First-principles data

Compound, Symmetry, Case, expt., Theory, Remark, Result
trigonal Sn₄Ge₇Si, P3m1, -, -, PBEsol, -, formation energy from the elements 0.10 eV per atom
cubic Ba₄Zr₃PbO₁₂, Im-3m, -1.6% uniaxial strain along [111], -, HSE06, -, cell volume per atom 14.8 Å^3/atom
HfRuP, P-62m, -, -, r2SCAN, "doubtful: the average over energy may be far from the value at the Fermi level itself, and can even change the other way", density of electronic states g(E) within roughly 0.2 eV on either side of the Fermi level 0.574 states/eV per atom
AgCu2PS4, I-42m, -, -, PBEsol, without LO-TO splitting, top zone-centre optical mode 468 cm^-1
monoclinic Ba₅SrS₂Se₄, C2/m, -, -, GW (G₀W₀@PBEsol), -, theoretical E_g 3.18 eV
ScHfP2, P4/mmm, -, -, r2SCAN, -, phonon contribution to the basal-plane electrical resistivity at 300 K 18.21 μΩ·cm; phonon contribution to the c-axis resistivity at 300 K 14.46 μΩ·cm; electron-phonon mass enhancement parameter λ 0.373; 300 K electron mean free path 8.434 nm
fluorite-type PtIn₂, -, -1.2% biaxial strain in the (111) plane, -, r2SCAN-L, -, density of electronic states g(E) within roughly 0.2 eV on either side of the Fermi level 0.387 states/eV per atom; mean Fermi velocity ⟨v_F⟩ 11.16 10⁵ m/s; strain energy 3.319 meV atom⁻¹; ⟨σ_∥⟩ (tension positive) -1.466 GPa
tetragonal YCoGa₅, P4/mmm, -, -, PBEsol, -, cell volume per atom 16.6 Å^3/atom
tetragonal Al₄NP₂Sb, P-4m2, -, -, r2SCAN, -, theoretical direct band gap 0.534 eV
cubic TiTaNb₂, Fm-3m, -, -, PBEsol, -, B_0 169 GPa
AgZr6Al, P4/mmm, -, -, r2SCAN, -, formation energy from the elements -0.15 eV per atom
ZnGeSe2, P3m1, -, -, rev-vdW-DF2, -, cell volume per atom 23.5 Å^3/atom
cubic Tl₂PtCl₆, Fm-3m, -, -, r2SCAN+SOC, -, formation energy from the elements -0.96 eV per atom
tetragonal MnGaGe, P4/nmm, -, "ordered moment 1.66 μB (Cu2Sb type, for Mn, M(I) site)", LDA+SOC, -, density of electronic states g(E) within roughly 0.2 eV on either side of the Fermi level 0.718 states/eV per atom; largest single-site spin moment (m_max) 2.080 Bohr magnetons; maximum absolute m_orb over all atomic sites 0.029 Bohr magnetons
tetragonal Sr₂OPo, P4/nmm, +4.5% shear strain between [001] and [110], -, mBEEF, -, theoretical E_g 2.36 eV
trigonal Ir₂In₃, P-3m1, -, -, r2SCAN, -, lowest optical-branch frequency at the BZ center (negative for an imaginary mode) 89.95 cm^-1